InGaZnO4 in a low-density amorphous state at 4.75 g/cm³, In atom (with a share of the trapped electrons; neighbours O at 2.11 and 2.21 Å; nearest metal Zn at 2.66 Å; 2.28 Å from the defect) at an O vacancy holding one H (charge -1; as H on metal; the missing O was bonded to 2 In and 1 Zn; nearest metals Zn at 1.8 Å, In at 2.3 Å, In at 2.3 Å, Ga at 3.2 Å and Ga at 3.7 Å)
functional: LAK ΔSCF on r²SCAN geometries
remark: not checked against measurements; a learned potential made the glass; metals trap two of the electrons, and in HSE06 such forms are almost never as stable as charge +1; without the cell's charged background, about 0.2 eV higher per unit of positive charge
ΔEB(In 3d) with respect to the pristine-film In average: -0.07 eV

NH2O⁻-mediated Si–O bond scission in the SiO2 model cluster Si(OH)F2-OSiH3 in water, explicit solvation by 3 further H2O, 1 mol dm⁻³ etchant, by an associative mechanism
functional: DLPNO-CCSD(T)/CBS//B3LYP-D4 plus ωB97M-V/SMD solvation
remark: this method missed its lab check
ΔG(separated reactants → product complex) at 25 °C: -33.8 kJ/mol

gaseous AlH2(SH)
functional: PBE0-D3(BJ)
electric dipole moment: 0.95 D
HOMO level: -7.87 eV
theoretical E_gap (HOMO-LUMO): 6.41 eV
zero-point vibrational energy (ZPVE): 59.3 kJ/mol
absolute entropy at 298 K (standard state): 268 J/(mol K)
harmonic vibrational frequency of the most intense IR band: 763 cm^-1

reaction SiCl2CH3* → SiClCH3* + Cl* on Ru/Si-terminated CsCl-type RuSi(110)
functional: harmonic transition-state theory on RPBE//rev-vdW-DF2
log10(k1/s⁻¹), forward step, T = 200 °C: 4.6
log10(k1/s⁻¹), forward step, T = 300 °C: 6.0
log10(k1/s⁻¹), forward step, T = 400 °C: 7.0
log10 of the reverse rate coefficient in s⁻¹ per surface site at 300 °C, for unit coverages of the reacting species: 9.6

a-In-Ga-O (cation ratio In:Ga = 1:2), O atom (neighbours Ga at 1.91 Å (which has 5 O), Ga at 1.93 Å (4 O), In at 2.21 Å (6 O), In at 2.35 Å (5 O); 2.06 Å from the defect) at an O vacancy (charge +2; the missing O was bonded to 1 In and 2 Ga; nearest metals In at 1.9 Å, Ga at 2.0 Å, Ga at 2.1 Å, In at 3.3 Å and In at 3.4 Å)
functional: HSE06 ΔSCF on r²SCAN geometries
remark: not checked against measurements; a learned potential made the glass; includes a lasting rearrangement of the glass; without the cell's charged background, about 0.2 eV higher per unit of positive charge
ΔEB(O 1s) with respect to the pristine-film O average: 0.87 eV

*CCHCHCHCCHC + *O → *CCHCCHCHCC + *OH on Ru(10-11)
functional: harmonic transition-state theory on RPBE//rev-vdW-DF2
log10 of the forward rate constant in s⁻¹ at 200 °C, per site at unit coverages: -5.1
log10 of the forward rate constant in s⁻¹ at 300 °C, per site at unit coverages: -1.9
log10 of the forward rate constant in s⁻¹ at 400 °C, per site at unit coverages: 0.3
log10 of the reverse rate coefficient in s⁻¹ per surface site at 300 °C, for unit coverages of the reacting species: 3.9

adsorbed CH2OH on the Si-terminated (011) facet of IrSi (axes chosen so that b < a < c)
functional: optB88-vdW//rev-vdW-DF2
remark: the same calculation in rev-vdW-DF2 missed its lab check
formation energy relative to CH4(g), H2O(g) and H2(g): 0.83 eV

α-quartz SiO2(0001) with 9.7 geminal silanols per nm², etch step (*O)2Si(OH)2 + H2O(g) + NH3(g) → (*O)Si(OH)3 + *OH + NH3(g) (H2O breaking the Si-O back bond, with NH3 as the proton's relay), 1.44 nm² cell
functional: transition-state theory on r²SCAN+rVV10
remark: this method missed its lab check on barriers; the products lie above the transition state
log10 of the rate constant in s⁻¹ for passage from the adsorbed state through the TS at 25 °C: -8.7
log10 of the rate constant in s⁻¹ for passage from the adsorbed state through the TS at 250 °C: -0.1
log10 of the rate constant in s⁻¹ for passage from the adsorbed state through the TS at 600 °C: 4.4

gas-phase reaction AlH2(dmap) → AlH(CH3N(CH2)CH2CH(CH3)O) + H2, dmap: 1-dimethylamino-2-propoxide
functional: PBE0-D3(BJ)
remark: the same calculation in ωB97M-V missed its lab check
ΔHr(T = 298 K): 121.0 kJ/mol
ΔS_rxn (298 K, 1 bar): 113 J/(mol K)

D022 tantalum trialuminide, relaxed using the r2SCAN functional
functional: HSE06 + Boltzmann transport with a constant relaxation time
remark: the same calculation in r2SCAN missed its lab check on Hall coefficients for a constant mean free path; the mean Hall coefficient's sign depends on the scattering that is assumed
low-field Hall coefficient R0 for H ∥ a at T = 295 K: -55.7 ×10⁻¹⁰ m³/C
weak-field ordinary Hall constant at 295 K for a c-axis field (positive if hole-like): 47.9 ×10⁻¹⁰ m³/C
directional mean of the ordinary Hall coefficient for ωcτ ≪ 1 at 295 K (RH < 0 for electrons): -21.2 ×10⁻¹⁰ m³/C

clean TiN(100), reaction MoCl5 → MoCl4* + Cl* at a full inhibitor layer of thiophene (bound by thiophene → C4H3S* + ½ H2; 3.9 per nm²), less one molecule per cell,, at a gas pressure of 10 Pa, in a 1.78 nm² simulation cell
functional: transition-state theory on rev-vdW-DF2//r²SCAN+rVV10
remark: not checked against measurements; with estimated vibrations
Arrhenius activation energy of the surface reaction starting from the adsorbed state at 400 °C: 0.46 eV
log10(k/s⁻¹) from the adsorbed state at 400 °C: 9.8
log10 of the backward rate constant (s⁻¹) at 400 °C: 8.2

Au self-diffusion along the Σ9 (221)[1-10] symmetric tilt grain boundary in fcc Au
functional: RPBE
remark: the same calculation in r2SCAN missed its lab check
vacancy migration barrier along [1-10] (Au vacancy): 0.28 eV
vacancy migration barrier along [11-4] (Au vacancy): 0.43 eV
Au SIA migration energy along [1-10]: 0.31 eV
Au SIA migration energy along [11-4]: 0.34 eV